DFT results

monoclinic HfO2 in P21/c, In on Hf's site next to interstitial H, charge -1, spin 1/2, about C1 symmetry, nucleus: Hf with 7 O at 2.10 to 2.24 Å and 1 H at 2.38 Å, with the most spin | HSE06 hybrid DFT (remark: this charge is never the stable one) | Voronoi spin population of the atom 0.301 electrons | net s-electron spin within the atom's projector augmented-wave sphere 0.002 electrons | p contribution to the site's PAW-sphere spin magnetisation 0.003 electrons | integrated d spin density inside the atomic PAW sphere 0.265 electrons
4H-carborundum, P replacing C next to interstitial O (P_C–O_i), 4H polytype, charge 0, spin 1/2, on the quasi-cubic site of C, about C1 symmetry, nucleus: Si with 4 C at 1.88 to 1.90 Å, 2.69 Å from the atom with the most spin | PBEsol on HSE06 geometries (remark: this charge is never the stable one; probably depends on the cell's size; sensitive to the k-mesh) | Voronoi spin population of the atom 0.038 electrons
elemental silicon, substitutional Te next to interstitial F (Te_Si–F_i), charge 0, spin 1/2, about C3v symmetry, nucleus: Si with 4 Si at 2.36 Å, 4.49 Å from the atom with the most spin, mean of 3 alike | DD-PBE0 on HSE06 geometries (remark: the cell is far too small for this state; sensitive to the k-mesh) | Voronoi spin population of the atom 0.004 electrons
hafnon (hafnium(IV) silicate), N replacing O next to a Si-on-Hf antisite defect (N_O–Si_Hf), charge -2, spin 1/2, about C1 symmetry, nucleus: Si with 1 N at 1.68 Å and 2 O at 1.77 to 1.79 Å, part of the defect and with the most spin | DD-PBE0 on HSE06 geometries | Voronoi spin population of the atom 0.624 electrons